DFT results

Crystal & Symmetry & Theory & Remark & Highest zone-center phonon [cm-1] \\
\hline
monoclinic SnGeSb4Se8 & No. 8 & PET-OMAD-S+D3(BJ) (machine-learned potential) & without LO-TO splitting & 212 \\
rhombohedral LaYGeI2 & No. 160 & LDA & without LO-TO splitting & 205 \\
monoclinic BiSbSeTe2 & No. 12 & MACE-MPA-0+D3(BJ) (machine-learned potential) & without LO-TO splitting & 174 \\
orthorhombic HFeSe2 & No. 58 & PET-OMat-S (machine-learned potential) & without LO-TO splitting & 970 \\